DFT results

monoclinic Ga$_{2}$O$_{3}$ (gallium oxide) (No. 12), β-Ga2O3 structure, b < c < a, β = 104°, uniaxial strain perpendicular to (001), in-plane lattice parameters fixed by r2SCAN (remark: not checked against measurements; approximate; only a few wavevectors were tested) → σ$_{true}$ at first loss of stability (elastic instability) 26.8 GPa, nominal tensile strain at the onset of instability 9.2 %
CH$_{3}$OH dissociation into CH$_{3}$ and OH on the Al-terminated (110) surface of γ-TiAl by r2SCAN+rVV10//rev-vdW-DF2 (remark: the same calculation in rev-vdW-DF2 missed its lab check; the energy of spin polarization is rev-vdW-DF2's; the program warned about an electronic state; the slab's lower magnetic state isn't used) → intrinsic activation energy of the surface step, from the adsorbed reactant 1.25 eV, apparent activation barrier, referenced to the gas-phase reactant 0.44 eV
gaseous Hf(NMe2)3(OH)⁺, doublet, cation of: tris(dimethylamido)(hydroxo)hafnium by ωB97X-D3(BJ) → ZPE 7.019 eV
InMe3 adsorbed on α-cristobalite SiO2(101) with 4.9 Si-CH3 per nm², intact molecule, surface coverage 0.61 nm^-2 by r2SCAN+rVV10 → sum of the net atomic Bader charges over the adsorbate 0.02 e, VL shift upon adsorption 0.06 eV
ZnO (zinc oxide), interstitial Li, charge state +1, free-carrier scattering neglected, defect concentration 1 × 10²⁰ cm⁻³ by HSE06 (partly with r2SCAN force constants) + T-matrix and Boltzmann transport (remark: the same calculation in r2SCAN missed its lab check on dopants that give free carriers; the defect's scattering is probably a little low) → mean inverse phonon lifetime at 1.5 THz from defect-induced force-constant changes alone 0.99 ns⁻¹, mean inverse phonon lifetime at 2 THz from defect-induced force-constant changes alone 3.8 ns⁻¹, mean inverse phonon lifetime at 3 THz from defect-induced force-constant changes alone 44 ns⁻¹, mean inverse phonon lifetime at 4 THz from defect-induced force-constant changes alone 60 ns⁻¹
the gas-phase dissociative ionization e⁻ + Ga(EtCp)Me → GaMe⁺ + EtCp + 2 e⁻ by PBE0-D3(BJ)//ωB97X-D3(BJ) (remark: not checked against measurements) → 0 K thermochemical limit for the reaction 8.96 eV
amorphous Si$_{3}$N$_{4}$ with areal densities of 4.3 × 10¹⁴ NH$_{2}$/cm² and 4.3 × 10¹⁴ NH/cm², Cl atom (in Cl3Hf; bonded to Hf; one of 3 alike) of the adsorbed product of the step N-H* + HfCl4 → N-HfCl3* + HCl, θ = 0.86 nm⁻² by r2SCAN ΔSCF on r2SCAN+rVV10 geometries (remark: its lab check passed, but had no case like this; one small patch, and a learned potential made the glass; the surface is metastable, as it has a lower form; the product may have lower forms) → Cl 2p3/2 core-level binding energy (CLBE, from the surface's pre-adsorption vacuum level, aligned to one measured peak) 202.62 eV
gas-phase reaction HfI4 + SiH(NH2)3 → HfHI3 + SiI(NH2)3, second reactant: a molecular model of a hydride on nitride; surface modeled: silicon nitride by ωB97X-D3(BJ) → Hf–I bond distance (reacting bond, first reactant) 2.64 angstrom, Mayer bond order (MBO) of the reactive Hf–I bond in the first reactant 1.26, atomic charge of Hf in the first reactant from Hirshfeld population analysis 0.39 e, Si–H bond length (reacting bond, second reactant) 1.49 angstrom, Mayer bond order (MBO) of the reactive Si–H bond in the second reactant 0.95, Hirshfeld charge on Si in the second reactant 0.42 e
monoclinic zirconia (No. 14), interstitial H paired with a F-for-O substitution, charge +1, spin 1/2, on the O site with 3 Zr at a mean 2.09 Å, about C1 symmetry, nucleus: Zr with 7 O at 2.08 to 2.25 Å, 3.25 Å from the atom with the most spin by HSE06 (remark: not checked against measurements; this charge is never the stable one) → ⁹¹Zr quadrupole coupling constant C$_{Q}$ -14.8 MHz, asymmetry parameter η 0.42
gaseous GeMe3(OH), name: hydroxytrimethylgermane by ωB97X-D3(BJ) → ZPE 3.367 eV
amorphous In-Ga-Zn oxide (In:Ga:Zn = 2:1:1), In atom (bonded to 5 O; to 6 O without the defect; 3.34 Å from the defect) at an O vacancy holding one H (charge -1; as H on metal; the missing O was bonded to 3 In and 1 Ga; nearest metals In at 1.8 Å, In at 2.4 Å, Ga at 2.6 Å, In at 3.5 Å and In at 3.6 Å) by LAK on r2SCAN geometries (remark: such values missed their lab check, which had only other elements; a learned potential made the glass; it may ionize in a larger cell; metals trap two of the electrons, and in HSE06 such forms are almost never as stable as charge +1; includes a lasting rearrangement of the glass; the sign means little, as η is near 1) → ¹¹⁵In nuclear quadrupole coupling constant (C_Q) 257 MHz
CsCl-type LuHg, structure optimized with r2SCAN by PBEsol + Boltzmann transport with a constant mean free path (remark: the same calculation in r2SCAN missed its lab check) → initial slope dρ_H/dB of the ordinary Hall resistivity at 295 K (negative if electron-like) 1.07 ×10⁻¹⁰ m³/C